Computed values

[r²SCAN-D4//ωB97X-D3(BJ)] dissociative electron ionisation of an isolated GaCl(PH3) molecule into Ga(PH3)⁺, atomic chlorine and 2 outgoing electrons (remark: not checked against measurements): thermodynamic energy threshold E_thr at 0 K = 10.16 eV
[B2GP-PLYP-D3(BJ)//ωB97X-D3(BJ)] gas-phase ion-pair formation e⁻ + AlH(OMe)2 → AlH(OMe)⁺ + OCH3⁻ + e⁻ (remark: not checked against measurements): thermodynamic energy threshold E_thr at 0 K = 10.21 eV
[PBE0-D3(BJ)//ωB97X-D3(BJ)] the gas-phase ion-pair formation e⁻ + Mo(allyl)(CO) → Mo(allyl)⁻ + CO⁺ + e⁻ (remark: not checked against measurements; a ground state's spin is unsure): thermodynamic energy threshold E_thr at 0 K = 15.04 eV
[CCSD(T)//ωB97X-D3(BJ)] the gas-phase dissociative ionization e⁻ + CFCl2 → CFCl⁺ + Cl + 2 e⁻ (remark: not checked against measurements): thermodynamic energy threshold E_thr at 0 K = 12.59 eV
[r²SCAN-D4//ωB97X-D3(BJ)] electron-induced heterolytic cleavage ZrFCl3 → ZrFCl2⁺ + Cl⁻ in the gas phase (remark: not checked against measurements): thermodynamic energy threshold E_thr at 0 K = 9.24 eV
[r²SCAN-D4//ωB97X-D3(BJ)] dissociative electron capture by gaseous GeHCl to give GeCl + H⁻ (remark: not checked against measurements): thermodynamic energy threshold E_thr at 0 K = 2.04 eV
[CCSD(T)//ωB97X-D3(BJ)] the gas-phase ion-pair formation e⁻ + dmap → (CH3)2NCH2CHCH3⁺ (rearranged) + O⁻ + e⁻, parent molecule: 1-dimethylamino-2-propoxyl radical (remark: not checked against measurements): thermodynamic energy threshold E_thr at 0 K = 7.34 eV
[r²SCAN-D4//ωB97X-D3(BJ)] the gas-phase dissociative ionization e⁻ + Mo(CO)(PH3) → Mo(CO)⁺ + PH3 + 2 e⁻ (remark: not checked against measurements; a ground state's spin is unsure; the neutral has a lower form): thermodynamic energy threshold E_thr at 0 K = 7.79 eV